First-principles data

At the r2SCAN level, C on Si's site next to C on Si's site in β-Si3N4 (P63/m) (charge -4, C1 but nearly Cs symmetry, atom: the defect's C nearest to N, with 1 N and 1 C as neighbours) (remark: the structure may be metastable in r2SCAN; further local modes may be missing) shows an Einstein frequency along the stiffest axis (all other atoms fixed) of 1854 1/cm, a single-atom vibrational frequency along the axis of intermediate stiffness with all other atoms frozen of 487 1/cm and an Einstein-oscillator wavenumber ν̃_E for one atom vibrating along its axis of smallest force constant in an otherwise rigid lattice of 415 1/cm.

At the r2SCAN level, the C_{O}-P_{Si} complex in quartz (silica) (P3221, no. 154) (charge +1, C1 symmetry, atom: the defect's C, with 1 P and 1 Si as neighbours) shows an Einstein frequency along the stiffest axis (all other atoms fixed) of 1022 1/cm, a single-atom vibrational frequency along the axis of intermediate stiffness with all other atoms frozen of 447 1/cm and an Einstein-oscillator wavenumber ν̃_E for one atom vibrating along its axis of smallest force constant in an otherwise rigid lattice of 322 1/cm.

At the PBEsol at r2SCAN's lattice level, the F_{C}-V_{Si} complex in 4H-silicon carbide (4H polytype, charge -3, C1 symmetry, atom: the defect's F, with 1 Si as neighbours) shows an Einstein frequency along the stiffest axis (all other atoms fixed) of 591 1/cm.

At the r2SCAN level, the H_{i}-N_{i} complex in monoclinic hafnia (charge +2, C1 symmetry, atom: the defect's N, with 1 H, 2 O and 3 Hf as neighbours) (remark: the structure may be metastable in r2SCAN) shows an Einstein frequency along the stiffest axis (all other atoms fixed) of 1023 1/cm, a single-atom vibrational frequency along the axis of intermediate stiffness with all other atoms frozen of 746 1/cm and an Einstein-oscillator wavenumber ν̃_E for one atom vibrating along its axis of smallest force constant in an otherwise rigid lattice of 687 1/cm.

According to PBEsol at r2SCAN's lattice, the Al_{i} defect in diamond cubic silicon (Fd-3m, no. 227) (charge +1, Td symmetry, atom: the defect's Al, with 10 Si as neighbours) has a largest wavenumber from the one-atom partial Hessian (rest of the 64-site supercell frozen, one k-point) of 281 1/cm.

According to r2SCAN, Si on Al's site next to a vacancy of Al in alpha-Al2O3 (R-3c) (charge -2, C3 symmetry, atom: the defect's Si, with 6 O as neighbours) has an Einstein frequency along the stiffest axis (all other atoms fixed) of 529 1/cm, a single-atom vibrational frequency along the axis of intermediate stiffness with all other atoms frozen of 528 1/cm and an Einstein-oscillator wavenumber ν̃_E for one atom vibrating along its axis of smallest force constant in an otherwise rigid lattice of 471 1/cm.